Computed values

compound & symmetry & functional & result \\
\hline
Ni$_{5}$Ga$_{6}$ & Immm & r²SCAN & Ni–Ga nearest-neighbor distance 2.43 angstrom \\
Na$_{2}$GaTiCl$_{6}$ & P1 & r²SCAN+U+rVV10 & Ti–Cl nearest-neighbor distance 2.41 angstrom; Na–Cl nearest-neighbor distance 2.72 angstrom; Ga–Cl nearest-neighbor distance 2.78 angstrom \\
BiNpBr$_{6}$ & C2/m & r²SCAN+rVV10 & Bi–Br nearest-neighbor distance 2.86 angstrom; Np–Br nearest-neighbor distance 2.86 angstrom \\
Mn$_{2}$TaAl & Fm$\bar{3}$m & r²SCAN & Mn–Al nearest-neighbor distance 2.66 angstrom; Mn–Ta nearest-neighbor distance 2.66 angstrom \\
La$_{2}$PaN$_{4}$ & Pbam & r²SCAN & Pa–N nearest-neighbor distance 2.15 angstrom; La–N nearest-neighbor distance 2.45 angstrom \\
SrMn$_{7}$N$_{10}$ & Pc & r²SCAN & Mn–N nearest-neighbor distance 1.72 angstrom; Sr–N nearest-neighbor distance 2.63 angstrom \\
Ca$_{4}$Sn$_{5}$Ge$_{2}$ & P2/m & r²SCAN & Ge–Ge nearest-neighbor distance 2.51 angstrom; Sn–Ge nearest-neighbor distance 2.77 angstrom; Sn–Sn nearest-neighbor distance 2.97 angstrom; Ca–Ge nearest-neighbor distance 3.17 angstrom \\
Cs$_{3}$PbZn$_{2}$F$_{9}$ & P$\bar{3}$m1 & r²SCAN & Zn–F nearest-neighbor distance 2.04 angstrom; Pb–F nearest-neighbor distance 2.44 angstrom; Cs–F nearest-neighbor distance 3.06 angstrom \\
LaAcCuO$_{4}$ & I4mm & r²SCAN & Cu–O nearest-neighbor distance 1.91 angstrom; La–O nearest-neighbor distance 2.37 angstrom; Ac–O nearest-neighbor distance 2.45 angstrom \\
NbVS$_{2}$ & Pnma & r²SCAN & V–S nearest-neighbor distance 2.34 angstrom; Nb–S nearest-neighbor distance 2.51 angstrom \\
C$_{12}$H$_{8}$B$_{2}$I$_{2}$ & C2/m & r²SCAN+rVV10 & C–H nearest-neighbor distance 1.08 angstrom; C–C nearest-neighbor distance 1.39 angstrom; C–B nearest-neighbor distance 1.54 angstrom; B–I nearest-neighbor distance 2.18 angstrom \\
L12 DyAl$_{3}$ & - & r²SCAN & Dy–Al nearest-neighbor distance 2.99 angstrom \\
RbMgMnCl$_{5}$ & C2/c & r²SCAN+U+rVV10 & Mn–Cl nearest-neighbor distance 2.36 angstrom; Mg–Cl nearest-neighbor distance 2.41 angstrom; Rb–Cl nearest-neighbor distance 3.18 angstrom \\
SrCa$_{2}$Se$_{3}$ & Immm & r²SCAN+rVV10 & Ca–Se nearest-neighbor distance 2.95 angstrom; Sr–Se nearest-neighbor distance 3.02 angstrom \\
BiAs$_{3}$ & R$\bar{3}$m & r²SCAN+rVV10 & As–As nearest-neighbor distance 2.49 angstrom; Bi–As nearest-neighbor distance 2.83 angstrom \\
Y$_{6}$CoRh & Pmn2$_{1}$ & r²SCAN & Y–Co nearest-neighbor distance 2.67 angstrom; Y–Rh nearest-neighbor distance 2.72 angstrom \\
LaSc$_{2}$Se$_{4}$ & Cmcm & r²SCAN & Sc–Se nearest-neighbor distance 2.68 angstrom; La–Se nearest-neighbor distance 2.99 angstrom \\
Fe$_{2}$PdP & Cmcm & r²SCAN & Fe–P nearest-neighbor distance 2.32 angstrom; Pd–P nearest-neighbor distance 2.45 angstrom \\
Ba$_{3}$Mg$_{2}$Ga$_{2}$ & Pbcm & r²SCAN & Mg–Ga nearest-neighbor distance 2.83 angstrom; Ba–Ga nearest-neighbor distance 3.34 angstrom \\
CaScSe$_{2}$ & P4/nmm & r²SCAN & Sc–Se nearest-neighbor distance 2.69 angstrom; Ca–Se nearest-neighbor distance 2.84 angstrom \\
RbCeSe$_{4}$ & P4/nbm & r²SCAN+rVV10 & Se–Se nearest-neighbor distance 2.40 angstrom; Ce–Se nearest-neighbor distance 3.07 angstrom; Rb–Se nearest-neighbor distance 3.54 angstrom \\
AuV$_{2}$S$_{4}$ & Imm2 & r²SCAN & Au–S nearest-neighbor distance 2.29 angstrom; V–S nearest-neighbor distance 2.36 angstrom \\
CaBi2O5 & C2/c & r²SCAN & Bi–O nearest-neighbor distance 2.06 angstrom; Ca–O nearest-neighbor distance 2.25 angstrom \\
Hf$_{3}$Zn$_{4}$Al$_{2}$ & C2/m & r²SCAN & Zn–Zn nearest-neighbor distance 2.46 angstrom; Zn–Al nearest-neighbor distance 2.49 angstrom; Hf–Zn nearest-neighbor distance 2.89 angstrom \\
Li$_{3}$DySb$_{2}$ & P$\bar{3}$m1 & r²SCAN & Li–Sb nearest-neighbor distance 2.72 angstrom; Li–Li nearest-neighbor distance 2.82 angstrom; Dy–Sb nearest-neighbor distance 3.16 angstrom \\
Y3ScAu4 & P4/mmm & r²SCAN & Sc–Au nearest-neighbor distance 2.94 angstrom; Y–Au nearest-neighbor distance 3.08 angstrom \\
SrAlCmO$_{4}$ & I4mm & r²SCAN & Al–O nearest-neighbor distance 1.87 angstrom; d$_{NN}$(Cm–O) 2.39 angstrom; Sr–O nearest-neighbor distance 2.41 angstrom \\
BaAgIrF$_{6}$ & P312 & r²SCAN & Ir–F nearest-neighbor distance 2.02 angstrom; Ag–F nearest-neighbor distance 2.43 angstrom; Ba–F nearest-neighbor distance 2.61 angstrom \\
BaPtZnGe2 & I-4m2 & r²SCAN & Pt–Ge nearest-neighbor distance 2.56 angstrom; Zn–Ge nearest-neighbor distance 2.56 angstrom; Ba–Ge nearest-neighbor distance 3.45 angstrom \\
Fe$_{2}$CoNi$_{5}$ & Pbam & r²SCAN & Fe–Co nearest-neighbor distance 2.46 angstrom; Ni–Ni nearest-neighbor distance 2.47 angstrom \\
NbNi$_{6}$Ga & P$\bar{6}$m2 & r²SCAN & Ni–Ni nearest-neighbor distance 2.45 angstrom; Nb–Ni nearest-neighbor distance 2.54 angstrom; Ni–Ga nearest-neighbor distance 2.54 angstrom \\
Mg3PtAg & Cmcm & r²SCAN & Mg–Pt nearest-neighbor distance 2.72 angstrom; Mg–Ag nearest-neighbor distance 2.75 angstrom \\